First-principles data

Task: estimate the LAK result for ordered In0.125Ga0.75Al0.125N (space group P-42m, tetragonal).
Answer: calculated direct band gap 2.172 eV